With r2SCAN+rVV10, we obtain for Cs2SnBr2Cl2 [I4/mmm] a mass per unit volume of 3.77 g/cm3, an E_compound − E_competing phases of 7 meV per atom and a cohesive energy Ec of 3.24 eV/atom. Calculations on CsAuF6 [R-3] with r2SCAN+rVV10 yield a mass per unit volume of 5.48 g/cm3, an E_compound − E_competing phases of -154 meV per atom and a cohesive energy Ec of 2.99 eV/atom. With GGA-PBE, we obtain for CrHf(BO3)2 [P-1] a mass per unit volume of 5.44 g/cm3, an E_compound − E_competing phases of 86 meV per atom and a cohesive energy Ec of 6.65 eV/atom. With r²SCAN, we obtain for MgC2 [C2/c] a mass per unit volume of 1.67 g/cm3, an E_compound − E_competing phases of 339 meV per atom and a cohesive energy Ec of 5.31 eV/atom. As measured, MgC2 (tetragonal, P42/mnm) has a density of 2.07 g/cm³. Calculations on TaMoCN [P3m1] with GGA-PBE yield a mass per unit volume of 11.73 g/cm3, an E_compound − E_competing phases of 69 meV per atom, a cohesive energy Ec of 7.46 eV/atom and a D(EF) of 0.14 per eV per atom. Calculations on SrNi [P6_3/mmc] with r²SCAN yield a mass per unit volume of 4.08 g/cm3, a cohesive energy Ec of 3.26 eV/atom and a D(EF) of 0.63 per eV per atom. Calculations on FeBrCl2 [Pnnm] with r2SCAN+U+rVV10 yield a mass per unit volume of 3.75 g/cm3 and an E_compound − E_competing phases of 52 meV per atom. Calculations on gamma-CuBr [F-43m] with rev-vdW-DF2 yield a mass per unit volume of 5.21 g/cm3 and an E_compound − E_competing phases of 49 meV per atom. In experiments on it, the density is 5.17 g/cm³ (zincblende). Calculations on RbAuTe [Pnma] with r2SCAN+rVV10 yield a mass per unit volume of 6.36 g/cm3 and a cohesive energy Ec of 3.11 eV/atom. Calculations on Rb2PtI6 [P4/mnc] with GGA-PBE yield a mass per unit volume of 4.88 g/cm3, an E_compound − E_competing phases of -35 meV per atom and a cohesive energy Ec of 2.45 eV/atom. With GGA-PBE, we obtain for LuPt2In [Fm-3m] a mass per unit volume of 14.78 g/cm3, an E_compound − E_competing phases of 26 meV per atom, a cohesive energy Ec of 5.29 eV/atom and a D(EF) of 0.43 per eV per atom. Calculations on RhPtCu2Zn4 [I4/mmm] with r²SCAN yield a mass per unit volume of 10.79 g/cm3, a cohesive energy Ec of 3.44 eV/atom and a D(EF) of 0.314 per eV per atom.